1. AgAs<sub>2</sub> in P2<sub>1</sub>/c, #14, Cu dopant on an Ag site, sublattice concentration 1/8: PET-MAD-S 1.6+D3(BJ) (machine-learned potential) substitutional energy 0.0 eV